C interstitial near the SiO2/4H-SiC(1-100) interface, 0.9 Å into the 4H-SiC from interface 1, bonded to 3 C at charge +2, bonded to 3 C + 1 Si at charge -4 / r2SCAN (remark: one site in one model; one charge is only metastable; includes a wider rearrangement of the stack; the defect moves or rebonds away from this site; not converged with the cell's size; an unsure charge correction; the same calculation in HSE06 missed its lab check) / defect level (-3/-4) above EV of 4H-SiC 2.78 eV
H interstitial near the Al2O3/4H-SiC(0001) interface, 3.7 Å into the amorphous Al2O3 from interface 1, the Si face, (0001), of 4H-SiC against Al2O3, bonded to 1 O at charge +1, bonded to 2 Al at charge -1 / HISS (remark: one site in one model; one charge is only metastable; its depth differs with its charge; the same calculation in HSE06 missed its lab check) / defect level (+1/0) above EV of 4H-SiC 4.44 eV